DFT results

## transition state of the gas-phase reaction Hf(CH3O)3Cp + cyclo[OSiH2OSiH2OSiH2] → Hf(OSiH2OSiH2OSiH2(cyclo[CHCHCHCHCH]))(CH3O)3, singlet path; second reactant: a molecular model of a siloxane ring of three Si; surface modeled: silica
ωB97X-D3(BJ) results
incipient Si–C bond distance: 2.20 angstrom
Si–C Mayer bond order (forming bond): 0.53

## gas-phase Ir(CH2CHCH2)(CO)3 + Si2H6 silylation product complex before separation into Ir(SiH3)(CO)3 and SiH3CH2CHCH2, in the singlet electronic state
ωB97X-D3(BJ) results
r(Si–C) for the bond made in the reaction: 1.88 angstrom
MBO(Si–C) for the bond formed during the reaction: 1.04

## the second transition state in the aqueous cleavage of the Si-C bond of SiF-CH2 at a corner of the cage Si4(CH2)6, whose other corners bear H (a cluster model of SiC) by HF, 3 further explicit waters, etchant at 1 mol/L, associative path; at this point: Si-C breaks and 2 H transfers
B3LYP-D4/C-PCM results
length of the Si–C bond to the leaving group: 2.438 angstrom
imaginary frequency magnitude: 880 cm-1

## second transition state in the aqueous cleavage of the Si-C bond of Si(OH)3-CH2NH2 (a cluster model of a low-k film, as made or after a plasma) by OH⁻, 3 further explicit waters, etchant at 1 mol/L, associative path; at this point: Si-C breaks and H transfer
B3LYP-D4/C-PCM results
length of the Si–C bond to the leaving group: 2.699 angstrom
imaginary frequency magnitude: 224 cm-1

## first transition state in the aqueous cleavage of the Si-C bond of Si(OH)3-C≡CH (a cluster model of a low-k film, as made or after a plasma) by F⁻, 3 further explicit waters, etchant at 1 mol/L, associative path; at this point: Si-F forms
B3LYP-D4/C-PCM results
length of the Si–C bond to the leaving group: 1.868 angstrom
imaginary frequency magnitude: 162 cm-1
Si···F distance for the bond being formed: 2.196 angstrom
bond angle between the attacking and departing groups: 177 degrees

## intermediate in the aqueous cleavage of the Si-C bond of Si(OSiH3)(OH)2-CH3 (a cluster model of a low-k organosilicate) by HF2⁻, 3 further explicit waters, etchant at 1 mol/L, associative path; at this point: adduct
B3LYP-D4/C-PCM results
length of the Si–C bond to the leaving group: 1.863 angstrom
Si–F bond distance (new bond): 1.724 angstrom
∠(new bond, bond to LG): 96 degrees

## transition state of the gas-phase ligand metathesis of Rh(CH2CHCH2)(CO)2 with Si2H6 yielding RhH(CO)2 and CH2CHCH2SiH2SiH3, singlet pathway, elementary step 1 of 2
ωB97X-D3(BJ) results
r(Si–C) for the bond made in the reaction: 3.45 angstrom
MBO(Si–C) for the bond formed during the reaction: 0.03

## transition state of the gas-phase ligand metathesis of SiH(CH3)3 with Zn(C2H5)2 yielding SiH(CH2CH3)(CH3)2 and Zn(C2H5)(CH3), singlet reaction channel
ωB97X-D3(BJ) results
d(Si–C) of the breaking bond: 2.15 angstrom
MBO(Si–C) for the breaking bond: 0.64
d(Zn–C) of the breaking bond: 2.12 angstrom
MBO(Zn–C) for the breaking bond: 0.53
incipient Si–C bond distance: 2.20 angstrom
Si–C Mayer bond order (forming bond): 0.56

## gas-phase reaction Ru(C2H5)Cp(CO) + Si(CH3)(OSiH3)3 → Ru(Si(OSiH3)3)(C2H5)(CH3)Cp(CO), second reactant: a molecular model of a methyl; surface modeled: a low-k organosilicate
ωB97X-D3(BJ) results
Si–C distance in the product (broken bond): 2.60 angstrom
Si-C Mayer BO (cleaved bond, product): 0.13
product Ru-Si bond length (bond formed by the reaction): 2.34 angstrom
Mayer bond order (MBO) of the newly formed Ru–Si bond in the product: 0.80
product Ru-C bond length (bond formed by the reaction): 2.16 angstrom
Mayer bond order (MBO) of the newly formed Ru–C bond in the product: 0.86

## gas-phase insertion pathway from SiCl(CH3)3 + SiCl2 to CH3SiCl(CH3)SiCl2CH3
ωB97X-D3(BJ) results
Si–C distance in the product (broken bond): 3.55 angstrom
Si-C Mayer BO (cleaved bond, product): 0.00
Si-Si distance (new bond in the product): 2.32 Å
Si-Si Mayer bond order (new bond in the product): 0.89
product Si-C bond length (bond formed by the reaction): 1.85 angstrom
Mayer bond order (MBO) of the newly formed Si–C bond in the product: 1.17

## the reactant complex of the gas-phase ligand exchange Si(CH3)4 + AlCl3 → SiCl(CH3)3 + Al(CH3)Cl2, singlet
ωB97X-D3(BJ) results
length of the Si–C bond that is cleaved in the reaction: 1.91 angstrom
Mayer bond order of the Si–C bond broken in the reaction: 0.98
length of the Al–Cl bond that is cleaved in the reaction: 2.10 angstrom
Mayer bond order of the Al–Cl bond broken in the reaction: 1.19
r(Si–Cl) for the bond made in the reaction: 5.04 angstrom
MBO(Si–Cl) for the bond formed during the reaction: 0.00

## second transition state in the aqueous cleavage of the Si-C bond of Si(CH2SiH3)2(OH)-CH2SiH3 (a cluster model of SiC or SiCO) by OH⁻, 3 further explicit waters, etchant at 1 mol/L, associative path; at this point: Si-C breaks and H transfer
B3LYP-D4/C-PCM results
length of the Si–C bond to the leaving group: 2.655 angstrom
imaginary frequency magnitude: 246 cm-1